{"compound": "ZrN(100) slab, initially bare, with H surface coverage of 2.4 atoms per square nanometre", "system": "0.84 nm² surface cell", "method": "r2SCAN+rVV10", "mean atoms-in-molecules (AIM) charge by Bader partitioning for added H with Zr coordination number 1 [e]": -0.62, "⟨d(H–Zr)⟩ for added H bonded to 1 Zr [Å]": 1.926}